DFT results

[DFT (r2SCAN)] Al₂Fe₃Ge₃ in P1̄, No. 2: bulk modulus = 105 GPa
[DFT (r2SCAN)] Al₃Au₂RhZr₃ in P6̄2m, No. 189: bulk modulus = 150 GPa
[DFT (r2SCAN)] RuCoMnGe in F4̄3m, No. 216: bulk modulus = 196 GPa
[DFT (r2SCAN)] Sc₃Te₂Se in C2/m, No. 12: bulk modulus = 71 GPa
[DFT (r2SCAN)] NiMnZr₄P₂ in Pm, No. 6: bulk modulus = 142 GPa
[r²SCAN+rVV10] Cd₂As₃I in C2/c, No. 15: bulk modulus = 45 GPa
[DFT (r2SCAN)] Co₂Mn in I4/mmm, No. 139: bulk modulus = 179 GPa
[DFT (r2SCAN)] Ni₂BaN₄ in Cmmm, No. 65: bulk modulus = 89 GPa
[DFT (r2SCAN)] Cu₄MnMg in F4̄3m, No. 216: bulk modulus = 115 GPa
[DFT (r2SCAN)] Ni₄NbP₁₆ in C2/c, No. 15: bulk modulus = 132 GPa
[DFT (r2SCAN)] Co₄B₃ in C2/c, No. 15: bulk modulus = 261 GPa
[DFT (r2SCAN)] ScHo₃O₆ in R3̄, No. 148: bulk modulus = 164 GPa